{"compound": "WRuNi₂", "space_group": "P4/mmm", "system": "V_W×, 32-atom simulation cell", "method": "HISS", "D(E) averaged from about 0.4 eV below to about 0.4 eV above EF [states/eV per atom]": 0.433}
{"compound": "Ba₄PdAu", "space_group": "C2/c", "method": "DFT-HSE06", "calculated VBM–CBM gap [eV]": 0.00}
{"compound": "Co₃Ga₄", "space_group": "R3̄m", "method": "r²SCAN+rVV10", "D(E) averaged from about 0.2 eV below to about 0.2 eV above EF [states/eV per atom]": 0.683}
{"compound": "Ga₂Al₂NP₃", "space_group": "P3m1", "method": "DFT-HSE06", "conduction-band effective mass [m₀]": 0.20}
{"compound": "NaRhF6", "space_group": "Fm-3m", "system": "O substituting for F, 16.7% O", "method": "DFT-PBEsol", "remark": "doubtful: the smearing may have much effect on the result", "total spin moment ms of the cell [Bohr magnetons]": 2.868, "maximum site-projected spin moment [Bohr magnetons]": 1.080}
{"compound": "ordered CrS₁.₅Se₀.₅", "space_group": "P3m1", "system": "V_Se×, 24-site supercell, all Δμ = 0 relative to the elemental phases", "method": "r²SCAN+rVV10", "remark": "doubtful: the cells may be in different spin or electronic states, so their differences needn't come from the stated change", "E_f [eV]": 1.24}
{"compound": "zinc(II) sulfide (ZnS)", "space_group": "Cm", "experiment": "ZnS (phase not stated): band gap = 3.8 eV (298 K)", "method": "DFT-r2SCAN", "calculated VBM–CBM gap [eV]": 2.75}
{"compound": "Y₂HfP₃", "space_group": "P3̄m1", "system": "Heᵢ×, 24-atom simulation cell", "method": "DFT-r2SCAN", "largest displacement magnitude among host-lattice atoms [Å]": 0.087}